We ran r2SCAN+rVV10 on the reaction C3H9Si* + H2 → C3H10Si + H* at a full inhibitor layer of hexamethyldisilazane (bound by SiMe3(NHSiMe3) + H* → SiC3H9* + SiC3H11N; 2.7 per nm²) on amorphous Al2O3 with 7.2 OH per nm² (1.11 nm² cell) (remark: one patch of a glass that a learned potential made; the slab has a lower form) and found that its d_TS(Si–H) of the bond formed in the reaction is 1.79 angstrom, its d_TS(H–O) of the bond formed in the reaction is 1.07 angstrom, its H-H distance at the transition state, for a bond that the reaction breaks is 1.25 angstrom, its d_TS(Si–O) of the bond cleaved in the reaction is 1.79 angstrom and its lower limit of the transition-state imaginary frequency is 761 cm-1.
We ran RPBE//rev-vdW-DF2 on the reaction cyclo[CH(O)CH2CHCHCHCH2CH2CH]* → cyclo[CH2CH2CHCHCH2CHCHCH]* + O* on Cu(111) (remark: not checked against measurements) and found that its energy change of the surface reaction, each species adsorbed on its own is -0.63 eV.
We ran r2SCAN+rVV10 on wurtzite GaN with Zn on 25% of the cation sites and Si on 25% of the cation sites (stress-free, one quasi-random Ga24Zn12Si12N48 cell, single domain) (remark: not checked against measurements) and found that its C11 is 355 GPa, its C12 is 135 GPa, its C13 is 104 GPa, its C33 is 400 GPa and its C44 is 96 GPa.
When the reaction Al(N(CH3)2)(Cp)* → Al(Cp)* + N(CH3)2* on Al-terminated γ-TiAl(110) is calculated with optB88-vdW//rev-vdW-DF2 (remark: this method puts whole depositions too far uphill), the energy change of the surface reaction, each species adsorbed on its own is 0.32 eV.
When a Ga atom (bonded to 4 O; 3.86 Å from the defect) at interstitial H (charge -1; as H on metal; nearest metals In at 1.8 Å, In at 1.9 Å, Zn at 2.2 Å, Zn at 2.9 Å and Zn at 3.2 Å) in a-InGaZnO (In:Ga:Zn = 1:1:2) is calculated with HSE06 on r2SCAN geometries (remark: such values missed their lab check; a learned potential made the glass; usually not the lowest form at this charge; includes a lasting rearrangement of the glass), the NQCC C_Q for Ga-71 is -15.3 MHz.
We ran r2SCAN-D4//PBE0-D3(BJ) on the gas-phase reaction B(SiMe3)Cl2 → BCl2 + SiMe3 (remark: not checked against measurements) and found that its bond strength as the dissociation enthalpy at T = 298 K is 340.5 kJ mol⁻¹.
We ran HSE06 on the O_N-Ge_Si associate in β-trisilicon tetranitride (charge 0, spin 1/2, on the N site with 3 Si at a mean 1.73 Å, about Cs symmetry, nucleus: Si with 4 N at 1.71 to 1.74 Å, 2.9 Å from the atom with the most spin, mean of 2 alike) (remark: this charge is never the stable one; the isotropic part lacks core polarization) and found that its isotropic part of the ²⁹Si hyperfine tensor is 4.64 MHz and its b(²⁹Si) (A∥ = a + 2b) is -0.44 MHz.
We ran r2SCAN on an In atom (bonded to 5 O; to 4 O without the defect; 2.85 Å from the defect) at interstitial H (charge -1; as a hydroxyl; nearest metals Ga at 2.4 Å, In at 2.5 Å, Zn at 2.5 Å, In at 2.8 Å and In at 2.8 Å) in non-crystalline InGaZnO4 formed by cooling at 270 kelvin per picosecond (remark: such values missed their lab check, which had only other elements; a learned potential made the glass; metals trap two of the electrons, and in HSE06 such forms are almost never as stable as charge +1; includes a lasting rearrangement of the glass) and found that its C_Q(¹¹⁵In) is -97 MHz and its asymmetry parameter η of the electric field gradient tensor is 0.70.
We ran rev-vdW-DF2 on Mo(CH2CHCH2)Cp(CO)2 adsorbed on Mo(110) and found that its shortest Mo(adsorbate)–Mo(surface) bond length is 2.65 angstrom, its shortest C-Mo distance (adsorbate C, surface Mo) is 2.08 angstrom, its shortest H-Mo distance (adsorbate H, surface Mo) is 2.08 angstrom, its shortest O-Mo distance (adsorbate O, surface Mo) is 2.06 angstrom, its C-H bond length of the adsorbed species is 1.15 angstrom and its d_max(Mo-C) within the adsorbate is 2.60 angstrom.
When (100)-(2×1) Si0.5Ge0.5 with a single H on each dimer atom, having adsorbed 1.6 HF per nm² (1.23 nm² surface cell) is calculated with r2SCAN+rVV10 (remark: a rebuilt layer, which a real surface needn't reach; from a provisional projection; one random arrangement of the alloy), the average F–Si ICOHP of added F bonded to 1 Si is -8.26 eV and the mean F-Si bond order (ICOBI) for added F bonded to 1 Si is 0.66.
When the reaction MoO(OH)* → MoO* + OH* on Si-terminated hexagonal MoSi2(10-11) is calculated with harmonic transition-state theory on rev-vdW-DF2 (remark: this method missed its lab check on barriers; the barrier may be far too high, as the path may not begin at the reactant's lowest pose), the log10 k_fwd (s⁻¹) at 200 °C is 2.0, the log10 k_fwd (s⁻¹) at 300 °C is 4.0, the log10 k_fwd (s⁻¹) at 400 °C is 5.4 and the log10 of the backward rate constant in site⁻¹ s⁻¹ at 300 °C and unit coverages is 6.1.
We ran r2SCAN+rVV10 on the reaction Si-F + HBr → Si-Br + HF of one molecule with one Si-F bond in FSG (SiOF) with 7 at.% F (modeled as Si36F8O68) (at one 1.58 Å bond picked as typical, with the attacked Si bonded to F at 1.58, O at 1.60, O at 1.60 and O at 1.63 Å, and the leaving F to 1 Si, in the product) (remark: the glass is a bond-switching model) and found that its q_Bader(attacked Si) is 3.15 e and its Bader effective charge of the Br atom originating from the molecule is -0.68 e.